Relaxed structures from a DFT study of CH3NC(CH3)NCH2 adsorbed on Ru(10-15) precovered with 23.6 B per nm²

They can include metastable forms and reference structures, such as a clean host or a free molecule. Learned potentials proposed many of the starting structures, and made any amorphous part.

A slab (B32C4H8N2Ru80), relaxed in rev-vdW-DF2 with the first 40 atoms held:
126
Lattice="12.5651 0 0 -1.1695 10.7792 0 0 0 27.5" pbc="T T F"
Ru 6.883 0.747 6
Ru 6.591 3.442 6
Ru 6.299 6.136 6
Ru 6.006 8.831 6
Ru 0.308 0.034 6.134
Ru 0.016 2.728 6.134
Ru -0.276 5.423 6.134
Ru -0.569 8.118 6.134
Ru 4.544 1.856 6.803
Ru 4.252 4.551 6.803
Ru 3.96 7.246 6.803
Ru 3.667 9.941 6.803
Ru 10.535 1.143 6.937
Ru 10.242 3.838 6.937
Ru 9.95 6.533 6.937
Ru 9.657 9.227 6.937
Ru 2.498 0.271 7.607
Ru 2.205 2.966 7.607
Ru 1.913 5.661 7.607
Ru 1.621 8.355 7.607
Ru 8.196 2.252 7.741
Ru 7.903 4.947 7.741
Ru 7.611 7.642 7.741
Ru 7.318 10.337 7.741
Ru 0.159 1.381 8.41
Ru -0.134 4.075 8.41
Ru -0.426 6.77 8.41
Ru -0.718 9.465 8.41
Ru 6.149 0.667 8.544
Ru 5.857 3.362 8.544
Ru 5.564 6.057 8.544
Ru 5.272 8.752 8.544
Ru 10.385 2.49 9.214
Ru 10.092 5.185 9.214
Ru 9.8 7.88 9.214
Ru 9.508 10.574 9.214
Ru 3.81 1.777 9.348
Ru 3.518 4.471 9.348
Ru 3.225 7.166 9.348
Ru 2.933 9.861 9.348
Ru 8.309 0.93 9.984
Ru 8.037 3.618 10.045
Ru 7.454 8.957 9.984
Ru 1.73 0.189 10.099
Ru 1.433 2.925 10.076
Ru 1.171 5.541 10.091
Ru 7.792 6.318 10.103
Ru 0.885 8.314 10.089
Ru 5.765 4.693 10.796
Ru 5.396 7.367 10.848
Ru 5.086 10.093 10.848
Ru 11.931 1.283 10.921
Ru 5.969 1.983 10.893
Ru 11.408 6.71 10.928
Ru 11.088 9.373 10.922
Ru 11.728 3.94 10.97
Ru 3.876 0.402 11.585
Ru 3.591 3.087 11.574
Ru 3.346 5.871 11.582
Ru 3.008 8.545 11.588
Ru 8.726 10.523 11.608
Ru 9.661 2.413 11.659
Ru 9.384 5.051 11.787
Ru 9.235 7.819 11.834
Ru 1.083 6.945 12.242
Ru 1.487 1.534 12.397
Ru 0.694 9.602 12.444
Ru 6.825 8.845 12.509
B 5.316 3.718 12.625
B 11.862 5.402 12.556
B 5.24 5.659 12.574
B 5.687 0.476 12.689
Ru 7.765 0.762 12.658
Ru 1.32 4.278 12.68
Ru 7.416 3.417 12.751
Ru 7.264 6.23 12.969
B 5.127 9.641 13.231
Ru 11.781 2.5 13.333
Ru 10.648 10.524 13.387
B 10.033 1.225 13.501
B 2.763 2.698 13.547
B 8.64 9.587 13.475
Ru 4.634 7.416 13.568
Ru 11.601 7.568 13.7
B 2.894 0.727 13.753
B 2.285 5.992 13.8
Ru 4.759 2.058 13.875
B 2.568 7.767 13.905
B 8.21 7.972 13.854
B 9.576 6.852 14.028
Ru 3.147 9.913 13.973
B 1.118 0.399 14.129
Ru 3.928 4.668 14.054
B 9.79 8.553 14.134
B 8.886 3.72 14.247
B 0.279 5.664 14.176
B 8.536 1.947 14.31
Ru 10.731 4.856 14.255
B 8.718 5.397 14.344
B 5.723 5.721 14.349
B 6.155 0.319 14.396
B -0.333 9.501 14.419
B 7.231 4.66 14.527
B 1.129 7.035 14.547
B 1.471 3.072 14.623
B 0.11 3.973 14.566
B 1.231 8.677 14.646
B 10.145 2.603 14.801
B 1.167 10.286 14.842
B 5.771 4.11 15.17
B 3.047 2.92 15.268
N 8.084 1.411 15.656
B 4.506 3.33 15.741
C 6.923 0.512 15.787
H 6.103 10.294 16.118
N 10.134 2.172 16.258
H 6.228 0.893 16.553
C 9.004 1.545 16.62
H 12.091 2.762 16.656
C 11.237 2.343 17.199
H 11.539 1.377 17.633
C 8.813 0.993 17.992
H 10.968 3.036 18.013
H 9.331 0.024 18.087
H 7.752 0.834 18.208
H 9.234 1.668 18.748

A slab (B32C4H8N2Ru80), relaxed in rev-vdW-DF2 with the first 40 atoms held:
126
Lattice="12.5651 0 0 -1.1695 10.7792 0 0 0 27.5" pbc="T T F"
Ru 6.883 0.747 6
Ru 6.591 3.442 6
Ru 6.299 6.136 6
Ru 6.006 8.831 6
Ru 0.308 0.034 6.134
Ru 0.016 2.728 6.134
Ru -0.276 5.423 6.134
Ru -0.569 8.118 6.134
Ru 4.544 1.856 6.803
Ru 4.252 4.551 6.803
Ru 3.96 7.246 6.803
Ru 3.667 9.941 6.803
Ru 10.535 1.143 6.937
Ru 10.242 3.838 6.937
Ru 9.95 6.533 6.937
Ru 9.657 9.227 6.937
Ru 2.498 0.271 7.607
Ru 2.205 2.966 7.607
Ru 1.913 5.661 7.607
Ru 1.621 8.355 7.607
Ru 8.196 2.252 7.741
Ru 7.903 4.947 7.741
Ru 7.611 7.642 7.741
Ru 7.318 10.337 7.741
Ru 0.159 1.381 8.41
Ru -0.134 4.075 8.41
Ru -0.426 6.77 8.41
Ru -0.718 9.465 8.41
Ru 6.149 0.667 8.544
Ru 5.857 3.362 8.544
Ru 5.564 6.057 8.544
Ru 5.272 8.752 8.544
Ru 10.385 2.49 9.214
Ru 10.092 5.185 9.214
Ru 9.8 7.88 9.214
Ru 9.508 10.574 9.214
Ru 3.81 1.777 9.348
Ru 3.518 4.471 9.348
Ru 3.225 7.166 9.348
Ru 2.933 9.861 9.348
Ru 8.343 0.9 9.976
Ru 8.029 3.607 10.038
Ru 7.737 6.278 10.038
Ru 7.458 8.993 10.015
Ru 1.766 0.172 10.082
Ru 1.445 2.938 10.079
Ru 1.16 5.55 10.113
Ru 0.879 8.269 10.079
Ru 5.971 1.993 10.814
Ru 5.754 4.704 10.817
Ru 5.097 10.085 10.821
Ru 11.94 1.301 10.918
Ru 11.37 6.685 10.866
Ru 5.409 7.396 10.851
Ru 11.714 3.968 10.993
Ru 11.105 9.326 10.996
Ru 3.933 0.438 11.644
Ru 3.591 3.104 11.596
Ru 3.339 5.893 11.559
Ru 3.023 8.557 11.603
Ru 9.66 2.413 11.69
Ru 9.346 5.048 11.734
Ru 9.049 7.767 11.716
Ru 8.86 10.475 11.788
Ru 1.561 1.523 12.254
Ru 0.776 9.644 12.276
Ru 1.002 7 12.393
Ru 7.768 0.7 12.498
Ru 1.294 4.313 12.644
B 11.816 5.48 12.57
B 5.213 5.755 12.588
Ru 6.794 8.894 12.575
Ru 7.314 3.392 12.742
B 5.264 3.788 12.657
B 4.733 9.354 12.925
Ru 7.247 6.179 13.008
B 5.758 0.356 13.175
Ru 11.165 7.751 13.327
B 10.011 1.147 13.396
B 9.319 9.241 13.405
Ru 11.1 10.514 13.402
Ru 11.942 2.46 13.461
B 2.561 6.245 13.524
B 2.629 2.799 13.578
Ru 4.363 7.367 13.727
B 2.862 0.931 13.865
B 8.211 7.968 13.871
Ru 2.872 9.912 13.947
Ru 4.766 2.125 13.953
Ru 3.826 4.651 14.002
B 6.786 1.553 14.108
Ru 10.558 4.735 14.143
B 9.392 6.695 14.066
B 2.207 7.916 14.089
B 8.44 1.904 14.209
B 10.003 2.627 14.249
B -0.09 5.92 14.241
B 1.003 1.216 14.351
B 5.625 5.734 14.367
B 0.611 10.427 14.427
B 8.628 3.601 14.508
B 8.606 5.26 14.458
B 0.473 7.499 14.479
B 0.163 4.242 14.596
B 7.067 4.603 14.575
B 9.598 8.277 14.826
B 1.16 2.941 14.862
B -0.468 9.033 14.855
B 5.584 4.115 15.23
B 2.818 3.038 15.325
B 1.257 8.905 15.274
B 4.3 3.381 15.806
N 11.494 8.967 16.236
C 10.049 8.673 16.32
H 9.499 9.558 16.689
N 1.121 8.884 16.791
H 9.874 7.844 17.026
H 3.153 8.649 17.135
C -0.16 8.894 17.211
C 2.248 8.871 17.714
H 2.381 9.851 18.201
H 2.127 8.098 18.486
C -0.52 8.812 18.655
H 10.976 8.997 18.8
H -0.276 7.817 19.06
H 0.049 9.553 19.235

A slab (B32C4H8N2Ru80), relaxed in rev-vdW-DF2 with the first 40 atoms held:
126
Lattice="12.5651 0 0 -1.1695 10.7792 0 0 0 27.5" pbc="T T F"
Ru 6.883 0.747 6
Ru 6.591 3.442 6
Ru 6.299 6.136 6
Ru 6.006 8.831 6
Ru 0.308 0.034 6.134
Ru 0.016 2.728 6.134
Ru -0.276 5.423 6.134
Ru -0.569 8.118 6.134
Ru 4.544 1.856 6.803
Ru 4.252 4.551 6.803
Ru 3.96 7.246 6.803
Ru 3.667 9.941 6.803
Ru 10.535 1.143 6.937
Ru 10.242 3.838 6.937
Ru 9.95 6.533 6.937
Ru 9.657 9.227 6.937
Ru 2.498 0.271 7.607
Ru 2.205 2.966 7.607
Ru 1.913 5.661 7.607
Ru 1.621 8.355 7.607
Ru 8.196 2.252 7.741
Ru 7.903 4.947 7.741
Ru 7.611 7.642 7.741
Ru 7.318 10.337 7.741
Ru 0.159 1.381 8.41
Ru -0.134 4.075 8.41
Ru -0.426 6.77 8.41
Ru -0.718 9.465 8.41
Ru 6.149 0.667 8.544
Ru 5.857 3.362 8.544
Ru 5.564 6.057 8.544
Ru 5.272 8.752 8.544
Ru 10.385 2.49 9.214
Ru 10.092 5.185 9.214
Ru 9.8 7.88 9.214
Ru 9.508 10.574 9.214
Ru 3.81 1.777 9.348
Ru 3.518 4.471 9.348
Ru 3.225 7.166 9.348
Ru 2.933 9.861 9.348
Ru 8.308 0.944 9.982
Ru 8.033 3.641 10.046
Ru 7.465 8.992 9.976
Ru 1.75 0.198 10.139
Ru 1.435 2.893 10.148
Ru 1.157 5.557 10.079
Ru 7.761 6.335 10.058
Ru 0.881 8.288 10.117
Ru 5.955 1.99 10.786
Ru 5.745 4.731 10.812
Ru 5.389 7.409 10.84
Ru 5.067 10.106 10.771
Ru 11.409 6.721 10.898
Ru 11.09 9.371 10.932
Ru 11.998 1.304 10.973
Ru 11.697 3.97 10.951
Ru 3.29 5.77 11.519
Ru 3.948 0.359 11.618
Ru 3.638 3.014 11.618
Ru 3.043 8.496 11.597
Ru 8.755 10.608 11.637
Ru 9.613 2.467 11.712
Ru 9.359 5.117 11.735
Ru 9.129 7.879 11.809
Ru 1.107 6.841 12.375
Ru 7.54 0.818 12.548
Ru 1.312 4.232 12.529
Ru 6.807 9.035 12.459
Ru 1.567 1.461 12.594
Ru 7.294 3.545 12.645
B 11.813 5.431 12.571
B 5.109 6.067 12.607
Ru 0.614 9.439 12.584
B 4.835 4.343 12.653
Ru 7.173 6.334 12.988
B 5.019 10.024 13.169
Ru 11.789 2.438 13.425
Ru 10.696 10.377 13.391
B 9.868 1.119 13.484
Ru 11.317 7.478 13.53
B 8.596 9.682 13.515
B 5.523 0.855 13.554
B 3.802 1.239 13.636
B 2.786 2.915 13.618
B 2.536 0.142 13.713
Ru 4.95 7.847 13.681
B 2.915 7.539 13.811
B 9.285 6.788 13.894
B 8.047 8.078 13.86
Ru 3.062 9.795 13.905
B 6.769 1.992 14.116
B 9.647 8.513 14.128
B 8.415 1.98 14.232
Ru 4.902 2.982 14.174
Ru 10.511 4.816 14.183
B 8.458 5.27 14.233
Ru 3.612 5.408 14.215
B 0.084 5.862 14.239
B 9.932 2.677 14.26
B 0.043 4.148 14.341
B 1.472 8.269 14.29
B 0.51 1.059 14.487
B 1.234 2.932 14.46
B 8.568 3.664 14.509
B 6.834 4.692 14.528
B 5.648 6.119 14.54
B 1.705 6.538 14.487
B -0.114 9.002 14.566
B 0.294 7.339 15.216
B 2.664 3.483 15.264
B 5.379 4.734 15.48
B 4.008 4.018 15.923
N -0.291 9.717 15.883
C 0.735 0.415 15.954
H 1.62 0.84 16.465
H 12.413 0.678 16.556
N 0.061 7.622 16.674
C -0.213 8.909 16.95
H 0.515 5.676 17.245
C 0.12 6.591 17.703
H 11.683 6.374 18.109
C -0.42 9.374 18.351
H -0.693 10.433 18.384
H 0.786 6.884 18.528
H 11.349 8.787 18.834
H 0.497 9.232 18.942

A slab (B32C4H8N2Ru80), relaxed in rev-vdW-DF2 with the first 40 atoms held:
126
Lattice="12.5651 0 0 -1.1695 10.7792 0 0 0 27.5" pbc="T T F"
Ru 6.883 0.747 6
Ru 6.591 3.442 6
Ru 6.299 6.136 6
Ru 6.006 8.831 6
Ru 0.308 0.034 6.134
Ru 0.016 2.728 6.134
Ru -0.276 5.423 6.134
Ru -0.569 8.118 6.134
Ru 4.544 1.856 6.803
Ru 4.252 4.551 6.803
Ru 3.96 7.246 6.803
Ru 3.667 9.941 6.803
Ru 10.535 1.143 6.937
Ru 10.242 3.838 6.937
Ru 9.95 6.533 6.937
Ru 9.657 9.227 6.937
Ru 2.498 0.271 7.607
Ru 2.205 2.966 7.607
Ru 1.913 5.661 7.607
Ru 1.621 8.355 7.607
Ru 8.196 2.252 7.741
Ru 7.903 4.947 7.741
Ru 7.611 7.642 7.741
Ru 7.318 10.337 7.741
Ru 0.159 1.381 8.41
Ru -0.134 4.075 8.41
Ru -0.426 6.77 8.41
Ru -0.718 9.465 8.41
Ru 6.149 0.667 8.544
Ru 5.857 3.362 8.544
Ru 5.564 6.057 8.544
Ru 5.272 8.752 8.544
Ru 10.385 2.49 9.214
Ru 10.092 5.185 9.214
Ru 9.8 7.88 9.214
Ru 9.508 10.574 9.214
Ru 3.81 1.777 9.348
Ru 3.518 4.471 9.348
Ru 3.225 7.166 9.348
Ru 2.933 9.861 9.348
Ru 8.309 0.93 9.984
Ru 8.037 3.618 10.046
Ru 7.454 8.957 9.984
Ru 1.73 0.189 10.099
Ru 1.433 2.925 10.076
Ru 1.172 5.541 10.091
Ru 7.792 6.317 10.103
Ru 0.885 8.314 10.089
Ru 5.765 4.693 10.796
Ru 5.396 7.367 10.848
Ru 5.087 10.093 10.848
Ru 11.931 1.283 10.92
Ru 5.969 1.983 10.893
Ru 11.408 6.71 10.927
Ru 11.087 9.373 10.922
Ru 11.729 3.94 10.971
Ru 3.876 0.402 11.585
Ru 3.59 3.086 11.575
Ru 3.346 5.871 11.582
Ru 3.009 8.545 11.588
Ru 8.725 10.523 11.607
Ru 9.661 2.413 11.659
Ru 9.384 5.052 11.787
Ru 9.234 7.819 11.834
Ru 1.084 6.944 12.242
Ru 1.488 1.533 12.394
Ru 0.693 9.602 12.443
Ru 6.824 8.845 12.509
B 5.316 3.717 12.626
B 11.864 5.401 12.555
B 5.24 5.658 12.575
B 5.688 0.476 12.689
Ru 7.765 0.762 12.657
Ru 1.321 4.277 12.682
Ru 7.417 3.417 12.752
Ru 7.264 6.23 12.969
B 5.124 9.639 13.227
Ru 11.782 2.502 13.333
Ru 10.646 10.525 13.388
B 10.034 1.226 13.501
B 2.761 2.696 13.55
B 8.64 9.586 13.475
Ru 4.632 7.415 13.568
Ru 11.601 7.569 13.7
B 2.892 0.73 13.756
B 2.291 5.995 13.798
Ru 4.758 2.057 13.876
B 2.567 7.77 13.905
B 8.21 7.972 13.854
B 9.577 6.852 14.026
Ru 3.145 9.914 13.973
B 1.116 0.399 14.127
Ru 3.929 4.666 14.056
B 9.79 8.553 14.134
B 8.886 3.72 14.249
B 0.277 5.666 14.176
B 8.536 1.946 14.31
Ru 10.732 4.856 14.254
B 8.719 5.397 14.343
B 5.724 5.721 14.349
B 6.155 0.318 14.395
B -0.334 9.502 14.419
B 7.233 4.66 14.528
B 1.13 7.034 14.547
B 1.479 3.088 14.634
B 0.111 3.974 14.568
B 1.229 8.677 14.646
B 10.145 2.602 14.801
B 1.166 10.286 14.842
B 5.774 4.111 15.171
B 3.052 2.92 15.273
N 8.086 1.405 15.655
B 4.512 3.329 15.742
C 6.925 0.507 15.784
H 6.106 10.287 16.111
N 10.137 2.166 16.256
H 6.232 0.885 16.554
C 9.008 1.536 16.618
H 12.095 2.748 16.654
C 11.238 2.34 17.199
H 11.533 1.377 17.643
C 8.822 0.981 17.99
H 10.97 3.044 18.003
H 9.387 0.04 18.097
H 7.768 0.773 18.193
H 9.201 1.681 18.746

A slab (B32Ru80), relaxed in rev-vdW-DF2 with the first 40 atoms held:
112
Lattice="12.5651 0 0 -1.1695 10.7792 0 0 0 27.5" pbc="T T F"
Ru 6.883 0.747 6
Ru 6.591 3.442 6
Ru 6.299 6.136 6
Ru 6.006 8.831 6
Ru 0.308 0.034 6.134
Ru 0.016 2.728 6.134
Ru -0.276 5.423 6.134
Ru -0.569 8.118 6.134
Ru 4.544 1.856 6.803
Ru 4.252 4.551 6.803
Ru 3.96 7.246 6.803
Ru 3.667 9.941 6.803
Ru 10.535 1.143 6.937
Ru 10.242 3.838 6.937
Ru 9.95 6.533 6.937
Ru 9.657 9.227 6.937
Ru 2.498 0.271 7.607
Ru 2.205 2.966 7.607
Ru 1.913 5.661 7.607
Ru 1.621 8.355 7.607
Ru 8.196 2.252 7.741
Ru 7.903 4.947 7.741
Ru 7.611 7.642 7.741
Ru 7.318 10.337 7.741
Ru 0.159 1.381 8.41
Ru -0.134 4.075 8.41
Ru -0.426 6.77 8.41
Ru -0.718 9.465 8.41
Ru 6.149 0.667 8.544
Ru 5.857 3.362 8.544
Ru 5.564 6.057 8.544
Ru 5.272 8.752 8.544
Ru 10.385 2.49 9.214
Ru 10.092 5.185 9.214
Ru 9.8 7.88 9.214
Ru 9.508 10.574 9.214
Ru 3.81 1.777 9.348
Ru 3.518 4.471 9.348
Ru 3.225 7.166 9.348
Ru 2.933 9.861 9.348
Ru 8.338 0.919 9.974
Ru 8.041 3.615 10.047
Ru 7.455 8.982 9.997
Ru 1.765 0.159 10.099
Ru 1.443 2.936 10.083
Ru 1.168 5.541 10.109
Ru 7.761 6.31 10.083
Ru 0.876 8.288 10.092
Ru 5.97 1.992 10.829
Ru 5.768 4.702 10.807
Ru 5.395 7.39 10.842
Ru 5.086 10.095 10.814
Ru 11.929 1.295 10.925
Ru 11.371 6.693 10.874
Ru 11.716 3.956 10.969
Ru 11.092 9.347 10.958
Ru 3.367 5.868 11.544
Ru 3.926 0.428 11.643
Ru 3.576 3.084 11.595
Ru 3.023 8.557 11.611
Ru 9.669 2.416 11.704
Ru 8.812 10.522 11.665
Ru 9.359 5.061 11.753
Ru 9.105 7.816 11.794
Ru 1.515 1.505 12.28
Ru 1.071 6.948 12.348
Ru 0.74 9.598 12.401
Ru 7.762 0.745 12.496
B 5.268 3.747 12.632
Ru 1.296 4.282 12.63
B 11.846 5.396 12.562
B 5.237 5.679 12.591
Ru 6.752 8.924 12.551
Ru 7.332 3.413 12.755
B 4.731 9.39 12.914
Ru 7.244 6.218 13.039
B 5.814 0.38 13.215
Ru 11.258 7.447 13.356
B 9.974 1.107 13.467
Ru 11.891 2.429 13.477
B 2.605 6.202 13.511
B 8.636 9.656 13.522
Ru 10.847 10.418 13.52
B 2.611 2.769 13.581
B 2.884 0.874 13.723
Ru 4.453 7.338 13.661
Ru 4.739 2.093 13.935
B 8.093 8.056 13.888
Ru 3.85 4.629 14.001
B 2.322 7.883 13.973
Ru 2.962 9.948 13.968
B 9.331 6.834 14.098
B 6.789 1.582 14.154
B 8.415 1.938 14.244
Ru 10.579 4.758 14.172
B 9.695 8.528 14.166
B 9.977 2.638 14.288
B 0.009 5.841 14.281
B -0.349 9.002 14.339
B 0.872 1.161 14.396
B 5.644 5.703 14.385
B 8.649 3.674 14.501
B 8.623 5.345 14.471
B 0.56 7.423 14.519
B 0.58 10.471 14.542
B 0.189 4.173 14.608
B 7.094 4.621 14.585
B 1.151 2.847 14.874
B 1.266 8.921 14.855
B 5.602 4.106 15.24
B 2.841 2.982 15.299
B 4.315 3.355 15.793
